First-principles data

Q: What does RPBE//rev-vdW-DF2 give for the reaction Rh(acac)3* + H* → Rh(acac)2* + Hacac* on Rh(211) (Hacac: acetylacetone (enol), acac: acetylacetonate) (remark: the saddle is only one stage's, and another may be higher; DFT didn't follow the whole path)?
A: The Ea relative to separately adsorbed reactants is 2.12 eV.

Q: What does rev-vdW-DF2 give for the elementary step CH2CCH2* + O* → CH2CCH* + OH* on Mo(321) (remark: this method missed its lab check)?
A: The Ea relative to separately adsorbed reactants is 1.13 eV.

Task: estimate the RPBE//rev-vdW-DF2 result for the elementary step CH2CNCH* + O* → CHCNCH* + OH* on Ir(111).
Answer: Ea relative to separately adsorbed reactants 1.19 eV

Task: estimate the r2SCAN+rVV10//rev-vdW-DF2 result for the elementary step CHCHCHCHCH* + O* → CHCHCHCHC* + OH* on Ru(0001) (remark: the same calculation in rev-vdW-DF2 missed its lab check).
Answer: Ea relative to separately adsorbed reactants 1.52 eV

Task: estimate the optB88-vdW//rev-vdW-DF2 result for Al(CH3)2ClI* + Cu* → Al(CH3)ClI* + Cu(CH3)* on Al-terminated θ-CuAl2(001) (remark: the same calculation in rev-vdW-DF2 missed its lab check; the surface itself rearranges; the path may rise further; only an estimate, as no saddle converged).
Answer: Ea relative to separately adsorbed reactants 0.51 eV

Task: estimate the RPBE//rev-vdW-DF2 result for the reaction between the adsorbates Ti(N(CH3)2)2Cl2 and AlCl2 that leaves Ti(N(CH3)2)2Cl and AlCl3 bound to the aluminum-terminated (110) face of gamma-TiAl.
Answer: Ea relative to separately adsorbed reactants 0.56 eV

Q: What does optB88-vdW//rev-vdW-DF2 give for adsorbed TaI5 + adsorbed Al → adsorbed TaI4 + adsorbed AlI on Al-terminated Al3Ta(110) (remark: the same calculation in rev-vdW-DF2 missed its lab check; close to its periodic image, so may depend on the cell's size)?
A: The Ea relative to separately adsorbed reactants is 0.04 eV.

Task: estimate the rev-vdW-DF2 result for MoI4(a) + H(a) → MoI3(a) + HI(a) on tetragonal MoSi2(112) (Si-terminated) (remark: this method missed its lab check; close to its periodic image, so may depend on the cell's size; further bonds break past the saddle).
Answer: Ea relative to separately adsorbed reactants 1.68 eV